Calculations on solid W(C4H7)(C5H5)(CO)2 (C4H7 has SMILES C=C([CH2-])C) (molecular crystal, space group P21/c, 4 formula units per primitive cell, hypothetical packing copied from the Cr analogue) with PBE0-D4//rev-vdW-DF2 (remark: the same calculation in rev-vdW-DF2 missed its lab check on differences between like compounds) yield a ΔE_sub (static, no vibrations) of 97.6 kJ/mol, a ΔH_sub(298 K) estimated as ΔE_static − 2RT of 92.7 kJ/mol and a D4 dispersion correction to the static sublimation energy of 89.5 kJ/mol. With rev-vdW-DF2, we obtain for solid Zn(C8H16NS2)2 (C8H16NS2 has SMILES CCCN(C(=S)[S-])C(C)CC) (molecular crystal, space group P21/c, 4 formula units per primitive cell, an ordered model of a disordered crystal) (remark: this method missed its lab check on differences between like compounds; this functional's sublimation energies depend on the pseudopotentials) a ΔE_sub (static, no vibrations) of 178.1 kJ/mol, a Δ_subH at 298 K of 174.5 kJ/mol, a static sublimation energy without molecular relaxation of 185.4 kJ/mol and a conformational energy change from the in-crystal to the relaxed gas-phase geometry of -7.3 kJ/mol. With PBE0-D4//rev-vdW-DF2, we obtain for solid Ti(C14H24N)(C7H7) (C14H24N has SMILES Cc1c(C(C)(C)C)[n-]c(C(C)(C)C)c1C, C7H7 has SMILES C1=CC=C[CH-]C=C1) (molecular crystal, space group P212121, 4 formula units per primitive cell, hypothetical packing copied from the Zr analogue) (remark: the same calculation in rev-vdW-DF2 missed its lab check on differences between like compounds) a ΔE_sub (static, no vibrations) of 99.9 kJ/mol, a ΔH_sub(298 K) estimated as ΔE_static − 2RT of 94.9 kJ/mol and a D4 dispersion correction to the static sublimation energy of 118.2 kJ/mol. Calculations on solid Ti(C7H7)(C5H5) (C7H7 has SMILES C1=CC=C[CH-]C=C1) (molecular crystal, space group Pnma, 4 formula units per primitive cell, hypothetical packing copied from the Zr analogue) with PBE0-D4//rev-vdW-DF2 (remark: the same calculation in rev-vdW-DF2 missed its lab check on differences between like compounds) yield a ΔE_sub (static, no vibrations) of 89.0 kJ/mol, a Δ_subH at 298 K of 82.9 kJ/mol and a D4 dispersion correction to the static sublimation energy of 87.6 kJ/mol. With r2SCAN-D4//rev-vdW-DF2, we obtain for solid C3H6Cl6Si3 (SMILES Cl[Si]1(Cl)C[Si](Cl)(Cl)C[Si](Cl)(Cl)C1) (molecular crystal, space group P-1, 2 formula units per primitive cell) (remark: the same calculation in rev-vdW-DF2 missed its lab check on differences between like compounds) a ΔE_sub (static, no vibrations) of 90.3 kJ/mol, a Δ_subH at 298 K of 85.8 kJ/mol and a D4 dispersion correction to the static sublimation energy of 61.7 kJ/mol. With r2SCAN+rVV10//rev-vdW-DF2, we obtain for solid Mo(C5H5)(CF3)(CO)3 (CF3 has SMILES F[C-](F)F) (molecular crystal, space group P1, 1 formula unit per primitive cell) (remark: the same calculation in rev-vdW-DF2 missed its lab check on differences between like compounds) a ΔE_sub (static, no vibrations) of 104.3 kJ/mol and a Δ_subH at 298 K of 99.3 kJ/mol. With rev-vdW-DF2, we obtain for the sublimation 1/2 Ga2(C7H17N2)2H4(s) → GaC7H19N2(g) (C7H17N2 has SMILES CN(C)CC(C)(C)C[NH-]) (molecular crystal, space group P21/c, 2 formula units per primitive cell) (remark: this method missed its lab check on differences between like compounds; this functional's sublimation energies depend on the pseudopotentials) a ΔE_sub (static, no vibrations) of 119.8 kJ/mol and a ΔH_sub(298 K) estimated as ΔE_static − 2RT of 114.8 kJ/mol. With PBE0-D4//rev-vdW-DF2, we obtain for solid Cu(hfac)2 (molecular crystal, space group P-1, 1 formula unit per primitive cell) (remark: the same calculation in rev-vdW-DF2 missed its lab check on differences between like compounds) a ΔE_sub (static, no vibrations) of 104.2 kJ/mol, a Δ_subH at 298 K of 98.4 kJ/mol and a D4 dispersion correction to the static sublimation energy of 115.2 kJ/mol. With r2SCAN+rVV10//rev-vdW-DF2, we obtain for the sublimation Zn4(OCH2tBu)4(Et)4(s) → Zn4(OCH2tBu)4(Et)4(g) (molecular crystal, space group P42/n, 2 formula units per primitive cell) (remark: the same calculation in rev-vdW-DF2 missed its lab check on differences between like compounds) a ΔE_sub (static, no vibrations) of 181.6 kJ/mol and a Δ_subH at 298 K of 179.8 kJ/mol. With r2SCAN-D4//rev-vdW-DF2, we obtain for solid Bi(Me)3 (molecular crystal, space group P-1, 2 formula units per primitive cell) (remark: the same calculation in rev-vdW-DF2 missed its lab check on differences between like compounds) a ΔE_sub (static, no vibrations) of 46.9 kJ/mol, a Δ_subH at 298 K of 42.6 kJ/mol and a D4 dispersion correction to the static sublimation energy of 29.3 kJ/mol. Calculations on solid Al(C11H24N3)3 (C11H24N3 has SMILES CCN(CC)C(=NC(C)C)[N-]C(C)C) (molecular crystal, space group C2/c, 2 formula units per primitive cell, hypothetical packing copied from the In analogue) with r2SCAN-D4//rev-vdW-DF2 (remark: the same calculation in rev-vdW-DF2 missed its lab check on differences between like compounds) yield a ΔE_sub (static, no vibrations) of 138.3 kJ/mol, a ΔH_sub(298 K) estimated as ΔE_static − 2RT of 133.3 kJ/mol and a D4 dispersion correction to the static sublimation energy of 109.0 kJ/mol. Calculations on solid Ru(C9H12)(C10H8) (C9H12 has SMILES C1=CC2CC=CC(C1)C2, C10H8 has SMILES c1ccc2ccccc2c1) (molecular crystal, space group P-1, 2 formula units per primitive cell) with rev-vdW-DF2 (remark: this method missed its lab check on differences between like compounds; this functional's sublimation energies depend on the pseudopotentials) yield a ΔE_sub (static, no vibrations) of 122.2 kJ/mol, a Δ_subH at 298 K of 117.4 kJ/mol, a static sublimation energy without molecular relaxation of 123.8 kJ/mol and a conformational energy change from the in-crystal to the relaxed gas-phase geometry of -1.6 kJ/mol. Calculations on the sublimation CdI2(s) → CdI2(g) (layered structure, space group P-3m1, 1 formula unit per primitive cell) with rev-vdW-DF2 (remark: this method missed its lab check on differences between like compounds; this functional's sublimation energies depend on the pseudopotentials) yield a ΔE_sub (static, no vibrations) of 137.5 kJ/mol and a Δ_subH at 298 K of 133.9 kJ/mol. Calculations on the sublimation Zn2(C6H12NS2)4(s) → Zn2(C6H12NS2)4(g) (C6H12NS2 has SMILES CCN(C(=S)[S-])C(C)C) (molecular crystal, space group P21/c, 2 formula units per primitive cell) with r2SCAN+rVV10//rev-vdW-DF2 (remark: the same calculation in rev-vdW-DF2 missed its lab check on differences between like compounds) yield a ΔE_sub (static, no vibrations) of 259.8 kJ/mol and a Δ_subH at 298 K of 258.2 kJ/mol. Calculations on solid W(C6H9N2O)2O2 (C6H9N2O has SMILES CC(C)([O-])n1cccn1) (molecular crystal, space group Cc, 2 formula units per primitive cell, hypothetical packing copied from the Mo analogue) with r2SCAN+rVV10//rev-vdW-DF2 (remark: the same calculation in rev-vdW-DF2 missed its lab check on differences between like compounds) yield a ΔE_sub (static, no vibrations) of 173.5 kJ/mol and a ΔH_sub(298 K) estimated as ΔE_static − 2RT of 168.5 kJ/mol. Calculations on solid Ga(py)I3 (molecular crystal, space group P-1, 2 formula units per primitive cell) with r2SCAN-D4//rev-vdW-DF2 (remark: the same calculation in rev-vdW-DF2 missed its lab check on differences between like compounds) yield a ΔE_sub (static, no vibrations) of 109.7 kJ/mol, a Δ_subH at 298 K of 104.5 kJ/mol and a D4 dispersion correction to the static sublimation energy of 56.5 kJ/mol. With PBE0-D4//rev-vdW-DF2, we obtain for the sublimation 1/2 Hf2(C6H18N4Si)2(NMe2)4(s) → HfC10H30N6Si(g) (C6H18N4Si has SMILES CN(C)[Si]([N-2])(N(C)C)N(C)C) (molecular crystal, space group P21/c, 2 formula units per primitive cell) (remark: the same calculation in rev-vdW-DF2 missed its lab check on differences between like compounds) a ΔE_sub (static, no vibrations) of 288.8 kJ/mol and a Δ_subH at 298 K of 284.6 kJ/mol. With PBE0-D4//rev-vdW-DF2, we obtain for solid Sn(C5H10NS2)2(tBu)2 (C5H10NS2 has SMILES CC(C)N(C)C(=S)[S-]) (molecular crystal, space group P2/c, 2 formula units per primitive cell) (remark: the same calculation in rev-vdW-DF2 missed its lab check on differences between like compounds) a ΔE_sub (static, no vibrations) of 142.7 kJ/mol, a ΔH_sub(298 K) estimated as ΔE_static − 2RT of 137.7 kJ/mol and a D4 dispersion correction to the static sublimation energy of 163.0 kJ/mol. With r2SCAN-D4//rev-vdW-DF2, we obtain for the formation of gas-phase Ga2Br6 from crystalline Ga2Br6 (molecular crystal, space group P21/c, 2 formula units per primitive cell) (remark: the same calculation in rev-vdW-DF2 missed its lab check on differences between like compounds) a ΔE_sub (static, no vibrations) of 89.7 kJ/mol, a Δ_subH at 298 K of 84.8 kJ/mol and a D4 dispersion correction to the static sublimation energy of 57.4 kJ/mol. Calculations on the sublimation Zn2(S2CNEt2)2(Et)2(s) → Zn2(S2CNEt2)2(Et)2(g) (molecular crystal, space group P21/c, 2 formula units per primitive cell) with PBE0-D4//rev-vdW-DF2 (remark: the same calculation in rev-vdW-DF2 missed its lab check on differences between like compounds) yield a ΔE_sub (static, no vibrations) of 150.0 kJ/mol, a Δ_subH at 298 K of 147.2 kJ/mol and a D4 dispersion correction to the static sublimation energy of 153.3 kJ/mol. With r2SCAN-D4//rev-vdW-DF2, we obtain for the sublimation In2(NMe2)4(Me)2(s) → In2(NMe2)4(Me)2(g) (molecular crystal, space group P21/c, 4 formula units per primitive cell, hypothetical packing copied from the Ga analogue, an ordered model of a disordered crystal) (remark: the same calculation in rev-vdW-DF2 missed its lab check on differences between like compounds; the real compound may be bridged, and far less volatile) a ΔE_sub (static, no vibrations) of 107.9 kJ/mol, a ΔH_sub(298 K) estimated as ΔE_static − 2RT of 102.9 kJ/mol and a D4 dispersion correction to the static sublimation energy of 67.7 kJ/mol. With PBE0-D4//rev-vdW-DF2, we obtain for the formation of gas-phase W2Cl10 from crystalline W2Cl10 (molecular crystal, space group P-1, 1 formula unit per primitive cell, hypothetical packing copied from the Mo analogue) (remark: the same calculation in rev-vdW-DF2 missed its lab check on differences between like compounds; the crystal's electronic state is unsure) a ΔE_sub (static, no vibrations) of 130.5 kJ/mol, a Δ_subH at 298 K of 125.6 kJ/mol and a D4 dispersion correction to the static sublimation energy of 157.9 kJ/mol. Calculations on the sublimation 1/3 Sn3(Me)6S3(s) → SnC2H6S(g) (molecular crystal, space group P21/c, 8 formula units per primitive cell) with rev-vdW-DF2 (remark: this method missed its lab check on differences between like compounds; this functional's sublimation energies depend on the pseudopotentials) yield a ΔE_sub (static, no vibrations) of 205.8 kJ/mol and a ΔH_sub(298 K) estimated as ΔE_static − 2RT of 200.9 kJ/mol. Calculations on the sublimation 1/4 Ir4F20(s) → IrF5(g) (molecular crystal, space group P21/c, 2 formula units per primitive cell, hypothetical packing copied from the Rh analogue) with PBE0-D4//rev-vdW-DF2 (remark: the same calculation in rev-vdW-DF2 missed its lab check on differences between like compounds) yield a ΔE_sub (static, no vibrations) of 180.9 kJ/mol and a Δ_subH at 298 K of 175.5 kJ/mol. Calculations on solid Cu(tfac)2 (molecular crystal, space group P-1, 1 formula unit per primitive cell) with rev-vdW-DF2 (remark: this method missed its lab check on differences between like compounds; this functional's sublimation energies depend on the pseudopotentials) yield a ΔE_sub (static, no vibrations) of 128.4 kJ/mol, a Δ_subH at 298 K of 121.9 kJ/mol, a static sublimation energy without molecular relaxation of 131.7 kJ/mol and a conformational energy change from the in-crystal to the relaxed gas-phase geometry of -3.3 kJ/mol. Calculations on solid Ti(C15H27NSi)(C4H6) (C15H27NSi has SMILES Cc1c(C)c(C)[c-]([Si](C)(C)[N-]C(C)(C)C)c1C, C4H6 has SMILES C=CC=C) (molecular crystal, space group P212121, 4 formula units per primitive cell, an ordered model of a disordered crystal) with r2SCAN-D4//rev-vdW-DF2 (remark: the same calculation in rev-vdW-DF2 missed its lab check on differences between like compounds) yield a ΔE_sub (static, no vibrations) of 110.5 kJ/mol, a ΔH_sub(298 K) estimated as ΔE_static − 2RT of 105.5 kJ/mol and a D4 dispersion correction to the static sublimation energy of 74.6 kJ/mol. Calculations on solid Hf(C5H4tBu)2Cl2 (molecular crystal, space group P21, 2 formula units per primitive cell, hypothetical packing copied from the Ti analogue) with r2SCAN-D4//rev-vdW-DF2 (remark: the same calculation in rev-vdW-DF2 missed its lab check on differences between like compounds) yield a ΔE_sub (static, no vibrations) of 119.6 kJ/mol, a ΔH_sub(298 K) estimated as ΔE_static − 2RT of 114.6 kJ/mol and a D4 dispersion correction to the static sublimation energy of 72.9 kJ/mol. With PBE0-D4//rev-vdW-DF2, we obtain for solid Ga(C8H20N3)H2 (C8H20N3 has SMILES CN(C)CC[N-]CCN(C)C) (molecular crystal, space group Pbcn, 4 formula units per primitive cell) (remark: the same calculation in rev-vdW-DF2 missed its lab check on differences between like compounds) a ΔE_sub (static, no vibrations) of 81.2 kJ/mol, a ΔH_sub(298 K) estimated as ΔE_static − 2RT of 76.2 kJ/mol and a D4 dispersion correction to the static sublimation energy of 80.1 kJ/mol. Calculations on the sublimation In2(C7H8NO)2(Me)4(s) → In2(C7H8NO)2(Me)4(g) (C7H8NO has SMILES CC([O-])c1ccccn1) (molecular crystal, space group P2/c, 2 formula units per primitive cell, hypothetical packing copied from the Ga analogue) with PBE0-D4//rev-vdW-DF2 (remark: the same calculation in rev-vdW-DF2 missed its lab check on differences between like compounds) yield a ΔE_sub (static, no vibrations) of 150.6 kJ/mol, a ΔH_sub(298 K) estimated as ΔE_static − 2RT of 145.7 kJ/mol and a D4 dispersion correction to the static sublimation energy of 161.3 kJ/mol. Calculations on solid Zr(C5Me5)(BH4)3 (molecular crystal, space group P-1, 2 formula units per primitive cell) with r2SCAN-D4//rev-vdW-DF2 (remark: the same calculation in rev-vdW-DF2 missed its lab check on differences between like compounds) yield a ΔE_sub (static, no vibrations) of 88.9 kJ/mol, a ΔH_sub(298 K) estimated as ΔE_static − 2RT of 83.9 kJ/mol and a D4 dispersion correction to the static sublimation energy of 55.9 kJ/mol. With PBE0-D4//rev-vdW-DF2, we obtain for the sublimation 1/2 Au2(C10H17N2)2(s) → AuC10H17N2(g) (C10H17N2 has SMILES CC1(C)CC2CC(C)(C)[N-]C2=N1) (molecular crystal, space group Pbca, 4 formula units per primitive cell) (remark: the same calculation in rev-vdW-DF2 missed its lab check on differences between like compounds) a ΔE_sub (static, no vibrations) of 355.9 kJ/mol and a ΔH_sub(298 K) estimated as ΔE_static − 2RT of 350.9 kJ/mol. Calculations on solid W(C5H5)(CF3)(CO)3 (CF3 has SMILES F[C-](F)F) (molecular crystal, space group P1, 1 formula unit per primitive cell, hypothetical packing copied from the Mo analogue) with r2SCAN-D4//rev-vdW-DF2 (remark: the same calculation in rev-vdW-DF2 missed its lab check on differences between like compounds) yield a ΔE_sub (static, no vibrations) of 94.7 kJ/mol, a Δ_subH at 298 K of 89.7 kJ/mol and a D4 dispersion correction to the static sublimation energy of 48.5 kJ/mol.